Calculated properties

Compound  Symmetry  Case  Theory  Remark  Formation enthalpy [eV]
Sc6IrAg5  C2/m  neutral antisite Sc on the Ag sublattice (site 2 of 3), 36-atom cell, from the pure elements  DFT (PBEsol)  -  1.24
Sc6IrSb2  P31m  neutral Sc vacancy (12-fold site), 27-atom cell, from the pure elements  r2SCAN meta-GGA  -  1.92
Hf4CuZn3  P4/mmm  neutral Zn vacancy (site 1 of 2), 32-atom cell, from the pure elements  r2SCAN meta-GGA  -  1.92
Ta2WSe2Te4  P3m1  neutral Ta vacancy (site 2 of 2), 36-atom cell, from the pure elements  r2SCAN meta-GGA  doubtful: it includes the strain energy of another functional's geometry  1.75